Task: estimate the harmonic transition-state theory on rev-vdW-DF2 result for the reaction Hf(NH)Br₂* + H* → Hf(NH)Br* + HBr* on the Hf/N-terminated HfN(100) surface (remark: this method missed its lab check on barriers; freeing the products takes more than this barrier; the path's real top is probably higher; only an estimate, as no saddle converged; a reactant or product has no intact minimum).
Answer: log10 of the forward rate constant in s⁻¹ at 200 °C, per site at unit coverages -14.6, log10 of the forward rate constant in s⁻¹ at 300 °C, per site at unit coverages -9.6 and log10 of the forward rate constant in s⁻¹ at 400 °C, per site at unit coverages -6.1

Q: What does harmonic transition-state theory on r2SCAN+rVV10//rev-vdW-DF2 give for SiH₃CH₃(ads) → SiH₂CH₃(ads) + H(ads) on Si-terminated Mo₃Si(110), CO-precovered at 3.0 nm⁻² (surface cell area 1.35 nm²) (remark: the same calculation in rev-vdW-DF2 missed its lab check on clean surfaces' barriers)?
A: The log10(k_1/s⁻¹), forward step, T = 200 °C is 11.6, the log10(k_1/s⁻¹), forward step, T = 300 °C is 11.7, the log10(k_1/s⁻¹), forward step, T = 400 °C is 11.8, the base-10 logarithm of the per-site reverse rate constant in s⁻¹ at 300 °C and unit coverages is 10.1 and the log10(reaction probability per collision from the gas) at 300 °C, site blocking by the layer ignored is 0.0.

Q: What does harmonic transition-state theory on optB88-vdW//rev-vdW-DF2 give for the reaction TiCl4* → TiCl3* + Cl* on Al-terminated γ-TiAl(110) precovered with 6.6 C2H5 per nm² (surface cell area 1.37 nm²) (remark: the same calculation in rev-vdW-DF2 missed its lab check on clean surfaces' barriers; the surface itself rearranges; the program warned about an electronic state; an adsorbed state may be short-lived; the saddle has no imaginary mode on a rigid slab; the layer rearranges into a higher form than its reference, and a lower one may exist; may include a further rebuilding of the surface; may be too fast, as any rise to the separated fragments isn't counted)?
A: The log10(k_1/s⁻¹), forward step, T = 200 °C is -6.3, the log10(k_1/s⁻¹), forward step, T = 300 °C is -3.0 and the log10(k_1/s⁻¹), forward step, T = 400 °C is -0.7.

Q: What does harmonic transition-state theory on rev-vdW-DF2 give for N₂O(ads) → NO(ads) + N(ads) on MeCp-covered Ir(111) (1.9 MeCp/nm²) (surface cell area 1.61 nm²) (remark: this method missed its lab check on clean surfaces' barriers; the barrier may be too high, as the path starts above the reactants' lowest state)?
A: The log10(k_1/s⁻¹), forward step, T = 200 °C is 6.6, the log10(k_1/s⁻¹), forward step, T = 300 °C is 7.8, the log10(k_1/s⁻¹), forward step, T = 400 °C is 8.6, the base-10 logarithm of the per-site reverse rate constant in s⁻¹ at 300 °C and unit coverages is -1.4 and the log10(reaction probability per collision from the gas) at 300 °C, site blocking by the layer ignored is -1.3.

Task: estimate the harmonic transition-state theory on optB88-vdW//rev-vdW-DF2 result for surface decomposition of CH₂CHCCH* to CHCHCCH* + H* on the Al termination of NiAl(100) (remark: the same calculation in rev-vdW-DF2 missed its lab check on barriers).
Answer: log10(k_1/s⁻¹), forward step, T = 200 °C 2.8, log10(k_1/s⁻¹), forward step, T = 300 °C 4.7, log10(k_1/s⁻¹), forward step, T = 400 °C 6.0, base-10 logarithm of the per-site reverse rate constant in s⁻¹ at 300 °C and unit coverages 3.2 and common logarithm of the reaction probability per molecule striking the surface from the gas at 300 °C 0.0

Q: What does harmonic transition-state theory on r2SCAN+rVV10//rev-vdW-DF2 give for the reaction cyclo[C(CH3)CH2CH2CH2CH]* → cyclo[C(CH3)CH2CH2CHCH]* + H* on Si-terminated HfSi(210) (axes b < c < a) (remark: the same calculation in rev-vdW-DF2 missed its lab check on barriers)?
A: The log10(k_1/s⁻¹), forward step, T = 200 °C is 4.4, the log10(k_1/s⁻¹), forward step, T = 300 °C is 5.9, the log10(k_1/s⁻¹), forward step, T = 400 °C is 7.0, the base-10 logarithm of the per-site reverse rate constant in s⁻¹ at 300 °C and unit coverages is 9.4 and the common logarithm of the reaction probability per molecule striking the surface from the gas at 300 °C is -2.8.

Q: What does harmonic transition-state theory on r2SCAN+rVV10//rev-vdW-DF2 give for the reaction AlI3* → AlI2* + I* on Al-terminated θ-CuAl2(001) precovered with 15.7 Al per nm² (1.46 nm² cell) (remark: the same calculation in rev-vdW-DF2 missed its lab check on clean surfaces' barriers; an adsorbed state may be short-lived; may be too fast, as any rise to the separated fragments isn't counted)?
A: The log10(k_1/s⁻¹), forward step, T = 200 °C is 11.3, the log10(k_1/s⁻¹), forward step, T = 300 °C is 11.5 and the log10(k_1/s⁻¹), forward step, T = 400 °C is 11.6.

Q: What does harmonic transition-state theory on optB88-vdW//rev-vdW-DF2 give for the reaction Pt(CH2CHCH2)(CH2CHCH)* → Pt(CH2CHCH2)* + CH2CHCH* on Si-terminated PtSi(011) (axes b < a < c) (remark: the same calculation in rev-vdW-DF2 missed its lab check on barriers; the barrier may be far too high, as the path may not begin at the reactant's lowest pose)?
A: The log10(k_1/s⁻¹), forward step, T = 200 °C is 9.1, the log10(k_1/s⁻¹), forward step, T = 300 °C is 9.8, the log10(k_1/s⁻¹), forward step, T = 400 °C is 10.2 and the base-10 logarithm of the per-site reverse rate constant in s⁻¹ at 300 °C and unit coverages is 6.7.

Task: estimate the harmonic transition-state theory on r2SCAN+rVV10//rev-vdW-DF2 result for SiHCl₃(ads) → SiCl₃(ads) + H(ads) on Ti₅Si₃(0001) with mixed Si/Ti termination (remark: the same calculation in rev-vdW-DF2 missed its lab check on barriers; run without spin, with rev-vdW-DF2's change with spin added; the program warned about an electronic state; it probably has a faster way to split).
Answer: log10(k_1/s⁻¹), forward step, T = 200 °C 9.7, log10(k_1/s⁻¹), forward step, T = 300 °C 10.2, log10(k_1/s⁻¹), forward step, T = 400 °C 10.6, base-10 logarithm of the per-site reverse rate constant in s⁻¹ at 300 °C and unit coverages -3.0 and common logarithm of the reaction probability per molecule striking the surface from the gas at 300 °C 0.0

Task: estimate the harmonic transition-state theory on optB88-vdW//rev-vdW-DF2 result for the reaction CH₃N(CH₂)CH₂* → CH₂NCH₂* + CH₃* on Al/Cu-terminated η2-CuAl(001) (axes b < c < a) (remark: the same calculation in rev-vdW-DF2 missed its lab check on barriers; a stray imaginary mode, so a lower structure may lie near).
Answer: log10(k_1/s⁻¹), forward step, T = 200 °C -3.4, log10(k_1/s⁻¹), forward step, T = 300 °C -0.3, log10(k_1/s⁻¹), forward step, T = 400 °C 2.0 and base-10 logarithm of the per-site reverse rate constant in s⁻¹ at 300 °C and unit coverages -6.0

Q: What does harmonic transition-state theory on rev-vdW-DF2 give for the reaction SiCH3* → CH3* + Si* on Si/Ti-terminated C54-TiSi2(131) (axes a < b < c) (remark: this method missed its lab check on barriers)?
A: The log10(k_1/s⁻¹), forward step, T = 200 °C is 7.2, the log10(k_1/s⁻¹), forward step, T = 300 °C is 8.1, the log10(k_1/s⁻¹), forward step, T = 400 °C is 8.9 and the base-10 logarithm of the per-site reverse rate constant in s⁻¹ at 300 °C and unit coverages is 9.5.

Q: What does harmonic transition-state theory on rev-vdW-DF2 give for the reaction Sc(N(CH3)2)3* → Sc(N(CH3)2)2* + N(CH3)2* on Al/Sc-terminated Al3Sc(111) precovered with 15.3 Al per nm² (surface cell area 2.03 nm²) (remark: this method missed its lab check on clean surfaces' barriers; the surface itself rearranges; an adsorbed state may be short-lived; only an estimate, as no saddle converged; may be too fast, as any rise to the separated fragments isn't counted)?
A: The log10(k_1/s⁻¹), forward step, T = 200 °C is 2.3, the log10(k_1/s⁻¹), forward step, T = 300 °C is 4.1 and the log10(k_1/s⁻¹), forward step, T = 400 °C is 5.4.

Q: What does harmonic transition-state theory on rev-vdW-DF2 give for the reaction Rh(EtCp)(chd)* → Rh(cyclo[CH2CHCHCHCHCH])(EtCp)* + H* on Rh(100) (chd: 1,3-cyclohexadiene) (remark: this method missed its lab check on barriers; a lower path, on which other bonds change too, may exist)?
A: The log10(k_1/s⁻¹), forward step, T = 200 °C is 2.8, the log10(k_1/s⁻¹), forward step, T = 300 °C is 4.5, the log10(k_1/s⁻¹), forward step, T = 400 °C is 5.7 and the common logarithm of the reaction probability per molecule striking the surface from the gas at 300 °C is 0.0.

Q: What does harmonic transition-state theory on r2SCAN+rVV10//rev-vdW-DF2 give for Si₃H₈* dissociation into SiH₃SiHSiH₃* and H* on the Si-terminated (112) surface of tetragonal WSi₂ with 8.0 preadsorbed Cl atoms per nm² (surface cell area 1.24 nm²) (remark: the same calculation in rev-vdW-DF2 missed its lab check on clean surfaces' barriers; the surface itself rearranges; the layer rearranges into a lower form than its reference; the layer has a lower arrangement that the search missed; counts from the reactant's rearranged layer; the top may be too high, as its layer is in a higher form than the reactant's; may include a further rebuilding of the surface)?
A: The log10(k_1/s⁻¹), forward step, T = 200 °C is -6.3, the log10(k_1/s⁻¹), forward step, T = 300 °C is -3.3 and the log10(k_1/s⁻¹), forward step, T = 400 °C is -1.1.

Task: estimate the harmonic transition-state theory on rev-vdW-DF2 result for the reaction SiH3N(CH3)2* → SiH2N(CH3)2* + H* on Co/Si-terminated CoSi(100) precovered with 1.9 (Cp) per nm² (1.56 nm² cell) (remark: this method missed its lab check on clean surfaces' barriers; it may split as it lands; may be too fast, as any rise to the separated fragments isn't counted).
Answer: log10(k_1/s⁻¹), forward step, T = 200 °C 13.0, log10(k_1/s⁻¹), forward step, T = 300 °C 13.1 and log10(k_1/s⁻¹), forward step, T = 400 °C 13.1

Q: What does harmonic transition-state theory on r2SCAN+rVV10//rev-vdW-DF2 give for the decomposition of ScBr₂* to ScBr* and Br* on the Sc/Si-terminated (010) surface of ScSi indexed with c < a < b (remark: the same calculation in rev-vdW-DF2 missed its lab check on barriers)?
A: The log10(k_1/s⁻¹), forward step, T = 200 °C is -0.5, the log10(k_1/s⁻¹), forward step, T = 300 °C is 1.7, the log10(k_1/s⁻¹), forward step, T = 400 °C is 3.4 and the base-10 logarithm of the per-site reverse rate constant in s⁻¹ at 300 °C and unit coverages is 8.3.